β1-UK<sub>2</sub>F<sub>6</sub>
functional: DFT-r2SCAN
bulk elastic modulus: 53 GPa

AgCaF<sub>4</sub> (I4/mcm, No. 140)
functional: SevenNet-l3i5 (machine-learned potential)
bulk elastic modulus: 68 GPa